DFT results

cubic TaC, Al on the Ta site (AlTa), dopant: Al, 6.25% by r2SCAN+SOC => DOS within ~0.4 eV of EF 0.311 states/eV per atom
RuIr (11-20) surface (P-6m2), t_film = 6.8 Å by rev-vdW-DF2 => DOS within ~0.2 eV of EF 1.460 states/eV per atom
Co2Ni3Si10 (I4/mmm) by r2SCAN => a-axis length 3.771 Å, unit cell dimension c 26.76 Å
Y2FeC2 (C2/m) by PBEsol => DOS within ~0.4 eV of EF 0.629 states/eV per atom, spin polarisation in the vicinity of the Fermi level 7.64 %, highest spin moment of any atom 0.602 μB
ordered InSe0.5S0.5 (Pmn2_1) by HSE06 => computed VBM–CBM gap 2.1 eV
PtSe2Br2, sheet by r2SCAN => valence band maximum below the vacuum level 6.3 eV
BiSF (P63mc), (11-20) surface, 4.0 Å film by PBEsol => valence band maximum below the vacuum level 5.8 eV
Ni2AlO4 (I4_1/amd), Sn on the Al site (SnAl), sublattice concentration 1/4 by HSE06 => DOS within ~0.4 eV of EF 0.063 states/eV per atom, spin polarisation in the vicinity of the Fermi level 99.28 %, cell spin magnetic moment 13 μB, highest spin moment of any atom 1.710 μB
BaCu2AgIn (I4mm) by r2SCAN => DOS within ~0.4 eV of EF 0.445 states/eV per atom
Cs2CuAgO2 (Fmmm) by PBEsol => electron band mass 0.39 m₀
Rb2MgFeH6 (P-3m1) by AM05 => isotropic shear modulus μ (Hill approximation) 13.76 GPa, polycrystalline Young's modulus (Hill) 34.10 GPa, elastic stiffness coefficient c11 38.45 GPa, elastic stiffness coefficient c12 12.38 GPa, elastic stiffness coefficient c13 -1.26 GPa, elastic stiffness coefficient c33 112.7 GPa
NiF3, (11-20)-oriented slab, ~10 Å thick, outermost F replaced by Cl by WC => magnetic moment per atom 0.4 Bohr magnetons per atom
ordered InAs0.5Sb0.5 (P4/nmm) by PET-MAD-S 1.6 (machine-learned potential) => heat of formation -0.1 eV/atom
TaS2 (R-3m) by r2SCAN+D3(BJ) => a-axis length 3.362 Å, unit cell dimension c 35.93 Å [measured: a = 3.32 Å (γ, C19 type, X-ray diffraction)]
CaYZn4 (100) surface (Immm), t_film = 8.8 Å by r2SCAN+SOC => DOS within ~0.2 eV of EF 0.799 states/eV per atom
MgIrGe (P-62m), In on the Ge site (InGe) (next to 3 Ir and 6 Mg), sublattice concentration 1/9 by TPSS => DOS within ~0.4 eV of EF 0.330 states/eV per atom
HfPtPdCu (100) surface (I-4m2), t_film = 4.0 Å by r2SCAN+SOC => DOS within ~0.2 eV of EF 0.716 states/eV per atom
Co4Zn4Sn2SiGe (Imm2) by MACE-MPA-0 (machine-learned potential) => vt (polycrystal) 2.666 km/s, Debye temperature from elastic constants 354.0 K
In2PBi (I-42d), Sb substituting for Bi, 1 in 8 by r2SCAN => substitution energy -0.3 eV
TaV2Ge6 (C222) by PBEsol => DOS within ~0.2 eV of EF 0.534 states/eV per atom, isotropic shear modulus μ (Hill approximation) 113.0 GPa, polycrystalline Young's modulus (Hill) 272.7 GPa, ν (Hill average) 0.206, polycrystalline longitudinal sound velocity 5.841 km/s, vt (polycrystal) 3.553 km/s
RaCoO6At (P312) by PBEsol => Debye temperature from elastic constants 311.2 K
ordered Zr0.5Ti0.5N (P3m1), C on the N site (CN) (site 2 of 6), dopant: C, 5.56% by PBEsol => DOS within ~0.4 eV of EF 0.352 states/eV per atom
LaCu2Bi2S2O4 (I4/mmm), neutral Cu on the S site (CuS), periodic cell with 33 atoms by LDA => DOS within ~0.4 eV of EF 0.322 states/eV per atom
Mo4S7Te (P3m1), In substituting for Mo (site 4 of 4), 1 in 12 by rVV10 (remark: doubtful) => cell spin magnetic moment 0.080 μB, highest spin moment of any atom 0.016 μB
CoSn4 (I41/acd), (110) surface, 4.3 Å film by PBEsol => vacuum work function 4.4 eV
BiSbSe2Cl2 (Pm) by rVV10 => ρ_calc 5.219 g cm⁻³, average nearest-neighbor distance 2.841 Å, average distance from Sb to its 6 nearest neighbors 2.910 Å, average distance from Bi to its 6 nearest neighbors 2.911 Å
PbO2 (001) surface (Pnma), t_film = 14.1 Å by r2SCAN => average nearest-neighbor distance 2.136 Å, vertical distance between the film's topmost and bottommost nuclei 14.88 Å, shortest interatomic distance 2.004 Å
URuGa (10-10) surface (P-62m), t_film = 11.6 Å by PBEsol => magnetic moment per atom 0.5 Bohr magnetons per atom
lithium azide (LiN3) (C2/m) by PET-OMat-S (machine-learned potential) => heat of formation -0.2 eV/atom [measured: formation enthalpy = 10.8 kJ/mol (298 K)]
CaZn2GaAl (Imm2), (100) surface, 12.2 Å film by mBEEF => vacuum work function 4.1 eV
Pd2NiTe6 (P-31m), neutral Te vacancy (VTe), periodic cell with 27 atoms by rev-vdW-DF2 => DOS within ~0.4 eV of EF 0.533 states/eV per atom
ordered RhAs0.5Sb0.5 (001) surface (P2_1/c), t_film = 5.8 Å by HSE06 => DOS within ~0.2 eV of EF 0.561 states/eV per atom